First-principles data

When Bi₃Ca₅F (I4/mcm) is calculated with r2SCAN+rVV10 (remark: without LO-TO splitting), the highest Γ-point phonon frequency is 295 cm⁻¹.
We ran DFT-r2SCAN on Ag₃ScAs₂O₈ (C2/m) (remark: has imaginary modes; without LO-TO splitting) and found that its highest Γ-point phonon frequency is 854 cm⁻¹.
When beta-Mg₂₄Y₅ is calculated with DFT-r2SCAN (remark: without LO-TO splitting), the highest Γ-point phonon frequency is 287 cm⁻¹.
We ran DFT-r2SCAN on BaSrBiSbO6 (P-1) (remark: without LO-TO splitting) and found that its highest Γ-point phonon frequency is 675 cm⁻¹.
We ran DFT-r2SCAN on TiCa₄N₄ (P1̄) (remark: without LO-TO splitting) and found that its highest Γ-point phonon frequency is 717 cm⁻¹.
When LaSrPSe (R3m) is calculated with r2SCAN+rVV10 (remark: without LO-TO splitting), the highest Γ-point phonon frequency is 248 cm⁻¹.
We ran DFT-r2SCAN on Ca2BiAlO6 (P21/c) (remark: without LO-TO splitting) and found that its highest Γ-point phonon frequency is 704 cm⁻¹.
When DyK₃Si₂O₇ (P6₃/mcm) is calculated with DFT-r2SCAN (remark: without LO-TO splitting), the highest Γ-point phonon frequency is 1060 cm⁻¹.
We ran DFT-r2SCAN on La2NCl3 (Ibam) (remark: without LO-TO splitting) and found that its highest Γ-point phonon frequency is 559 cm⁻¹.
We ran r2SCAN+rVV10 on BiSrSe₂F (P4/nmm) (remark: has imaginary modes; without LO-TO splitting) and found that its highest Γ-point phonon frequency is 317 cm⁻¹.
When VBr₃ (P1̄) is calculated with r2SCAN+U+rVV10 (remark: without LO-TO splitting), the highest Γ-point phonon frequency is 300 cm⁻¹.
We ran DFT-r2SCAN on IrEuGe₂ (Cmcm) (remark: without LO-TO splitting) and found that its highest Γ-point phonon frequency is 254 cm⁻¹.